Simulation summary

According to LDA, a (100)-cut slab of BaGaAlTe4 (roughly 8 angstroms thick, using the ordered phase's crystallographic axes) has a calculated smallest direct gap of 1.550 eV.

According to N12, a Se_S center (site 1 of 4) in monoclinic In3GaS4 (space group P2/m) (1 out of 16) (remark: doubtful: it includes the strain energy of another functional's geometry) has a substitution energy of 0.10 eV.

At the r2SCAN level, the tetragonal Sc3PdNi2 (101) surface (space group P4/mmm) (12.0 Å thick layer) shows a work function of 3.49 eV.

At the LDA level, a sheet of MoSSe (space group Pmmn) (1 layer) shows an ionization potential of 5.97 eV.

At the PET-OMat-S (machine-learned potential) level, the (100) surface of Pd2PtSn2 (space group Cmc21) (6.5 Å film) shows a surface energy of 0.98 J/m².

According to PBEsol, a Si_Sn center in triclinic SnGe6 (space group P-1) (1 out of 4) has a substitution energy of -0.07 eV.

According to HSE06, a Hg_Ga center (site 3 of 3) in tetragonal Ga6AlAs7 (space group I-4m2) (16.7% Hg doping) has a calculated widest gap near the Fermi level of 0.553 eV and a calculated gap between filled and empty levels of 0.000 eV.

According to r2SCAN, a Cu_Co center in hexagonal TaCo3 (space group P6_3/mmc) (1 out of 18) has a lattice constant a of 5.127 Å, a lattice constant c of 4.125 Å, a mean distance from the doped site to its 12 nearest neighbours of 2.561 Å and a change in volume per atom of 0.527 %.

At the PBEsol level, tetragonal Ga2GeS (space group I-42d) shows a shear modulus (Hill average) of 33.64 GPa, a Young's modulus (Hill average) of 85.91 GPa, an elastic constant C11 of 92.17 GPa, an elastic constant C12 of 52.37 GPa, an elastic constant C13 of 47.78 GPa and an elastic constant C33 of 97.03 GPa.

At the r2SCAN level, an As_P center (4-fold site) in triclinic Sr2Zn2P3 (space group P-1) (1 out of 12) shows a lattice constant a of 4.160 Å, a lattice constant b of 8.231 Å, a lattice constant c of 9.662 Å, a mean distance from the doped site to its 4 nearest neighbours of 2.553 Å and a change in volume per atom of 0.796 %.

At the r2SCAN level, monoclinic Zn4SeTeS2 (space group Cm) shows a bulk modulus of 66 GPa.

At the r2SCAN+D3(BJ) level, rhombohedral La2PbI2 (space group R-3m) shows an energy of formation of -1.54 eV per atom.

According to r2SCAN, triclinic Sn3Ge4 (space group P-1) has a density of states within about 0.4 eV of the Fermi level of 0.053 states/eV per atom.

According to r2SCAN, a neutral Ga-on-Sc antisite (site 2 of 4) in Sc7GaN8 (space group C2/m) (32-atom cell) has a mean outward shift of the defect site's first shell of neighbours of -0.030 Å and a largest shift of a host atom of 0.088 Å.

At the r2SCAN+D3(BJ) level, a Br_I center (site 3 of 3) in monoclinic LuSbI6 (space group C2) (1 out of 24) shows a lattice constant a of 7.441 Å, a lattice constant b of 12.89 Å, a lattice constant c of 7.376 Å, a mean distance from the doped site to its 2 nearest neighbours of 2.812 Å and a change in volume per atom of -0.543 %.

At the HSE06 level, the rhombohedral CrNbCN (11-20) surface (space group R3m) (4.6 Å thick layer) shows a calculated band gap of 0.00 eV.